Calculated properties

Tetrakis(dimethylamido)hafnium adsorbed on a full inhibitor layer of butanethiol (bound by BuSH → C4H9S* + ½ H2; 5.9 per nm²) on bare Cu(100) (1.01 nm² cell) was studied in r2SCAN+rVV10 (remark: not checked against measurements), where its adsorption energy of the intact molecule, negative when bound equals -0.71 eV. Within optB88-vdW//r2SCAN+rVV10, H2O adsorbed on a full inhibitor layer of butyltrihydroxysilane (bound by Si(nBu)(OH)3 + H* → SiC4H11O2* + H2O; 2.8 per nm²) on amorphous SiO2 with 4.1 OH per nm² (1.45 nm² cell) (remark: r2SCAN+rVV10 missed its lab check on layers' densities and losses; one patch of a glass that a learned potential made; the slab has a lower form) is found to have an adsorption energy of the intact molecule, negative when bound of -0.89 eV. Trichloro(cyclopentadienyl)hafnium adsorbed on a full inhibitor layer of acetylacetone (enol) (bound by Hacac + OH* → C5H7O2* + H2O; 3.3 per nm²), less one molecule per cell, on amorphous HfO2 surface with an OH density of 6.7 nm⁻² (surface cell area 1.19 nm²) was studied in r2SCAN+rVV10 (remark: not checked against measurements; one patch of a glass that a learned potential made), where its adsorption energy of the intact molecule, negative when bound equals -0.50 eV. Within r2SCAN+rVV10, tricarbonyl(trimethylenemethane)ruthenium adsorbed on a full inhibitor layer of aniline (bound by aniline → C6H6N* + ½ H2; 4.0 per nm²) on O-precovered Ru(0001) (θ = 0.25 ML, hcp hollows, 2×2 structure) (surface cell area 1.76 nm²) (remark: not checked against measurements) is found to have an adsorption energy of the intact molecule, negative when bound of -0.54 eV.